Computed values

When HfTi3O8 [C2/m] (+1.2% shear strain between [001] and [010]) is calculated with GFN1-xTB (tight binding) (remark: doubtful), the electron effective mass m* is 1.31 m_e.
When Al8Te3Se3S2 [P3m1] is calculated with PBE+D3(BJ), the electron effective mass m* is 0.54 m_e.
We ran PBE on KBiHf2O6 [P4/mmm] and found that its electron effective mass m* is 0.45 m_e.
When a freestanding sheet of SnMgO2 (biaxial strain ε∥ = -1%) is calculated with LDA (remark: doubtful: it relaxed to a cell whose proportions differ from the given one's by over 8%), the electron effective mass m* is 0.67 m_e.
We ran r²SCAN on β-cuprous mercuric iodide (+2.4% equibiaxial strain in (100)) and found that its electron effective mass m* is 0.24 m_e.
We ran AM05 on ordered Mg0.4Zn0.6O [Cm] (-0.5% equibiaxial strain in (001)) and found that its electron effective mass m* is 0.25 m_e.
When CeOSe [F-43m] is calculated with AM05 (remark: doubtful), the electron effective mass m* is 3.86 m_e.
When Zr3Si5C8 [P3m1] (+1% [0001] uniaxial strain) is calculated with r²SCAN, the electron effective mass m* is 0.86 m_e.